Computed values

formula & symmetry & theory & result \\
\hline
Tb2PtAl6Si4 & R-3m & r2SCAN & imaginary dielectric function ε2 (interband only) at 3 eV 17; imaginary dielectric function ε2 (interband only) at 5 eV 12 \\
NaPd4P2 & Cmmm & r2SCAN & Vzz(Na) -0.79 ×10²¹ V/m²; EFG asymmetry parameter η at the Na site 0.22; magnitude of CQ(Na) 1.98 MHz; highest pure quadrupole resonance frequency of sodium 0.995 MHz; Vzz(P) 3.82 ×10²¹ V/m²; EFG asymmetry parameter η at the P site 0.17 \\
Ge3N2Sr7 & Cmmm, orthorhombic & r2SCAN & imaginary dielectric function ε2 (interband only) at 3 eV 11; imaginary dielectric function ε2 (interband only) at 5 eV 5.3 \\
Cu2GaY3 & P4/mmm, tetragonal & r2SCAN & cell volume per atom 21 Å3/atom \\